Within HSE06 on r2SCAN+rVV10 geometries, a van der Waals bilayer of WSSe in AbA BcB registry with the Se sides of its two Se-W-S layers facing each other (at -4% biaxial strain, sites lettered from the bottom, anions in capitals) (remark: not checked against measurements) is found to have a splitting of the top two valence bands at K of 28 meV and a mean electrostatic potential at the upper layer's atoms minus the lower's of -18.6 mV.